First-principles data

tetragonal CsCo$_2$P$_2$(100) surface in I4/mmm, no. 139, 12.7 Å film / DFT-r2SCAN (remark: doubtful) / surface energy 1.0 J/m²
CsC8 in P6/mmm, (10-10) surface, 17.2 Å film / DFT-PBEsol / surface energy 2.6 J/m²
rhombohedral LaScSe$_2$(11$\bar{2}$0) surface in R$\bar{3}$m, no. 166, 7.9 Å film / PET-MAD-S 1.6 (machine-learned potential) / surface energy 1.0 J/m²
tetragonal NiAu$_4$Ag(101) surface in P4/mmm, no. 123, 11.1 Å film / r2SCAN+rVV10 / surface energy 1.6 J/m²
rhombohedral MgHfSn$_2$(11$\bar{2}$0) surface in R$\bar{3}$m, no. 166, 8.3 Å film / DFT-HSE06 (remark: doubtful: it includes the strain energy of another functional's geometry) / surface energy 0.9 J/m²
tetragonal RhNi$_4$Cu$_4$(001) surface in I4/mmm, no. 139, 3.5 Å film / DFT-r2SCAN (remark: doubtful: it includes the strain energy of another functional's geometry) / surface energy 2.0 J/m²
trigonal TiPd$_7$Cu$_4$(10$\bar{1}$0) surface in P$\bar{3}$m1, no. 164, 3.7 Å film / DFT-PBEsol / surface energy 1.9 J/m²
hexagonal TaIrCo(10$\bar{1}$0) surface in P6$_3$/mmc, no. 194, 3.7 Å film / DFT-HSE06 (remark: doubtful: it includes the strain energy of another functional's geometry) / surface energy 2.7 J/m²
monoclinic Mg$_2$Si$_3$O$_8$(110) surface in C2/m, no. 12, 14.2 Å film / DFT-HSE06 / surface energy 1.3 J/m²
tetragonal Ga$_5$As$_4$Sb(100) surface in I$\bar{4}$, no. 82, 4.5 Å film / DFT-r2SCAN / surface energy 1.1 J/m²
MgAuCu₂(100) in I4/mmm, No. 139, 3.9 Å thick film / r2SCAN+SOC (remark: doubtful: it includes the strain energy of another functional's geometry) / surface energy 1.3 J/m²
hexagonal CsCoF$_3$(11$\bar{2}$0) surface in P6$_3$/mmc, no. 194, 12.5 Å film / DFT-PBEsol / surface energy 0.2 J/m²